compound; system; theory; remark; ΔEf(q = +1) with the Fermi energy at the VBM [eV]; ΔEf(q = 0) with the Fermi energy at the VBM [eV]
larnite (Ca2O4Si); manganese replacing calcium, Wyckoff site 4e at 0.02, 0.0, 0.3, growth conditions giving the lowest defect formation energy; r²SCAN with HSE06 band edges; further charges may be stable; -1.23; 0.93